Calculations on Ni on Zr's site in monoclinic ZrO2 (space group P21/c) (charge +1, spin 1/2, about C1 symmetry, nucleus: Zr with 7 O at 2.04 to 2.42 Å, 2.42 Å from the atom with the most spin) with HSE06 (remark: hardly checked against measurements for such a metal; a lower, rearranged state exists; the isotropic part lacks core polarization) yield a ⁹¹Zr anisotropic hyperfine coupling constant b (A∥ = a + 2b) of 0.28 MHz.
With HSE06, we obtain for a near-interface Si vacancy at nitrided SiO2 on the polar faces of 4H-SiC (3.2 Å into the 4H-SiC from interface 1, the Si face, (0001), of 4H-SiC against nitrided SiO2) (remark: one site in one model; shallow levels aren't counted; the defect moves or rebonds away from this site; its rebonding leaves an atom further out short of a bond; a broken-symmetry spin state) a q(EF = E_VBM), 4H-SiC of 2 e and a defect charge state with the Fermi level at the conduction band edge of 4H-SiC of -3 e.